Calculated properties

compound  symmetry  case  theory  remark  result
gas-phase reaction [Be(OtBu)2]2 → 2 Be(OtBu)2  -  -  PBE0-D3(BJ)  not checked against measurements  heat of dissociation at 298 K 232.7 kJ mol⁻¹; molar reaction entropy Δ_rS_m at 298 K and 1 bar 244 J/(mol K)
single gas-phase pair of neutral Cs and Re atoms  -  lowest state found, referenced to the free atoms  scalar-relativistic LDA  not checked against measurements  interatomic potential energy U(r) at r = 0.4 Å 8680.5 eV; interatomic potential energy U(r) at r = 0.45 Å 6013.7 eV; interatomic potential energy U(r) at r = 0.5 Å 4316.1 eV; interatomic potential energy U(r) at r = 0.6 Å 2386.7 eV; interatomic potential energy U(r) at r = 0.7 Å 1373.4 eV; interatomic potential energy U(r) at r = 0.8 Å 814.0 eV
amorphous multicomponent oxide with In, Ga and Zn cations in a mole ratio of 2:1:3  -  O atom (bonded to 2 In and 2 Zn; to 2 In and 1 Zn without the defect; 3.13 Å from the defect) at an O vacancy holding one H (charge +1; as H on metal; the missing O was bonded to 2 In and 2 Zn; nearest metals In at 1.9 Å, Zn at 1.9 Å, In at 2.4 Å, Zn at 2.4 Å and Zn at 3.7 Å)  LAK on r²SCAN geometries  such values missed their lab check; a learned potential made the glass; the sign means little, as η is near 1  C_Q (e²qQ/h) of ¹⁷O -3.10 MHz
GaN (wurtzite), Dy content 33.3% of cation sites  -  zero stress, single Ga32Dy16N48 SQS, homogeneous polarization switching via the nonpolar h-BN-like phase  HSE06 on r²SCAN+rVV10 geometries  4f levels left out  calculated bandgap (at the transition state) 2.17 eV
low quartz (silica)  -  C–Cu defect pair (C_O–Cu_i), charge 0, spin 1/2, about C1 symmetry, nucleus: O with 2 Si at 1.61 to 1.63 Å, 3.71 Å from the atom with the most spin  r²SCAN on HSE06 geometries  in a test radical the isotropic part was over 25% off the all-electron value  ¹⁷O isotropic hyperfine coupling constant -5.51 MHz; anisotropic part b of the ¹⁷O hyperfine interaction (A∥ = a_iso + 2b) -0.94 MHz
O vacancy near the interface of a Hf0.5Zr0.5O2 and SiO2 bilayer on Si(001), Hf0.5Zr0.5O2 outermost  -  2.2 Å into the amorphous SiO2 from interface 1, the upper (001) face of Si against SiO2, at a site bonded to 2 Si, Fermi level at the VBM of Si, against O2 molecules  HISS  one site in one model; not converged with the cell's size; not checked against measurements  defect formation energy in charge state +2 7.44 eV; defect formation energy in charge state +1 6.69 eV
Nb (niobium)  Im-3m, cubic  rhodium on the niobium sublattice at the γ_us configuration for (110) slip by 1/2[1-11]  PBEsol on r²SCAN geometries  not checked against measurements  E_seg at the site nearest the fault plane, negative for binding 0.270 eV; segregation energy at the lowest-energy site near the fault (negative = bound) 0.041 eV
gas-phase electron-impact dissociative ionization BFCl2 + e⁻ → Cl⁺ + BFCl + 2e⁻  -  -  r²SCAN-D4//ωB97X-D3(BJ)  not checked against measurements  thermodynamic threshold energy at 0 K 18.07 eV